DFT results

optB88-vdW//rev-vdW-DF2 run on the reaction CH3CH2OH* → CH2CH2OH* + H* on Mo(110) precovered with 1.7 C6H6 per nm², 1.75 nm² cell (remark: not checked against measurements) finished: reaction energy with each species adsorbed separately = -0.46 eV
r²SCAN+rVV10//rev-vdW-DF2 run on SiH2N(CH3)2(a) → N(CH3)2(a) + SiH2(a), CoSi2(110), Co/Si termination (remark: not checked against measurements) finished: reaction energy with each species adsorbed separately = -0.43 eV
HSE06-D3(BJ)//r²SCAN+rVV10 run on hydroxylated rutile SnO2(110) with 4.7 terminal OH and 4.7 bridging OH per nm², reaction O-H* + O-Sn(tBu)(NMe2)2* → (O)2Sn(tBu)(NMe2)* + HNMe2 (later ligand exchange; following O-H* + Sn(tBu)(NMe2)3 → O-Sn(tBu)(NMe2)2* + HNMe2; the grafted Sn is bonded to one O of the surface), 1.29 nm² supercell (remark: not checked against measurements; sensitive to the slab's thickness) finished: reaction energy including product desorption = 0.31 eV, ΔEr at the best site identified, products at infinite separation = 0.16 eV, ΔE(ads. products), pre-desorption reaction energy = -0.41 eV, energy cost of desorbing the gaseous product from the surface = 0.71 eV
rev-vdW-DF2 run on elementary step cyclo[C(CH(CH2)(CH3))CHCHC(CH3)CHCH]* + O* -> cyclo[C(C(CH2)(CH3))CHCHC(CH3)CHCH]* + OH* on the Ru(10-15) surface (remark: not checked against measurements) finished: reaction energy with each species adsorbed separately = -0.27 eV